Calculations on Ga on Al's site next to La on Al's site in α-Al2O3 [R-3c] (charge 0, atom: O with 2 Al at 1.84 to 1.94 Å, 1 Ga at 1.88 Å and 1 La at 2.46 Å, 1.9 Å from the defect) with HSE06 ΔSCF on r2SCAN geometries (remark: such values missed their lab check) yield an O 1s core-electron binding energy shift (ΔCEBE) relative to the pristine lattice of -0.50 eV.